First-principles data

cubic ordered Ga0.25Al0.75P in #215, B substituting for P (BP), ordered alloy
functional: DD-RSH-CAM
PL FWHM (300 K, electron capture, initial charge -1): 0.36 eV

cubic ordered In0.25Al0.75As in #215, Ni substituting for Al (NiAl), ordered alloy
functional: hybrid DFT (HSE06)
remark: this method missed its lab check on levels
emission FWHM at 300 K for hole capture in charge state -2: 0.23 eV

MgZn3Se4 in P-43m, vanadium (V, which isn't a vacancy) on Zn's site, an ordered alloy
functional: hybrid DFT (HSE06)
remark: this method missed its lab check on levels
emission FWHM at 300 K for hole capture in charge state 0: 0.36 eV

cubic ordered Ga0.75Al0.25P in #215, Ru substituting for Ga (RuGa), ordered alloy
functional: hybrid DFT (HSE06)
PL FWHM (300 K, electron capture, initial charge +1): 0.26 eV